formula	symmetry	theory	formation energy [eV/atom]
FeSeO$_4$·H$_2$O	C2/c	r²SCAN+U	-1.1